Computed values

| compound | space group | case | theory | remark | surface energy per unit area [J/m²] |
|---|---|---|---|---|---|
| La7Ta3W4O30 | P-1 | (010) surface | DFT-r2SCAN | - | 0.53 |
| Al2Li2Sn2Sr | No. 166 | (10-17) facet | DFT-r2SCAN | - | 0.64 |
| BaMg2Sn2 | No. 129 | (103) facet | DFT-r2SCAN | - | 0.67 |
| TaNb12Al3 | Pmmm | (110) surface | DFT-r2SCAN | - | 2.51 |
| triclinic CaGe2O5 | - | (110) facet | r²SCAN+rVV10 | - | 0.87 |
| O6RbW2 | No. 160 | (11-20) facet | DFT-r2SCAN | - | 0.72 |
| Y2SiSe | I41/amd | (100) surface | DFT-r2SCAN | - | 0.74 |
| Br6Cu2Sn | No. 148 | (01-12) facet | DFT-r2SCAN | - | 0.09 |
| La2In | P63/mmc | (10-10) surface | DFT-PBEsol | - | 0.90 |
| ThAgSn2 | I4/mmm | (114) surface | DFT-r2SCAN | - | 0.96 |
| Co7N2Zn | No. 225 | (311) facet | DFT-r2SCAN | - | 2.09 |
| Ca2InO6Ru | No. 12 | (100) facet | DFT-r2SCAN | perhaps lowered by a distortion | 1.23 |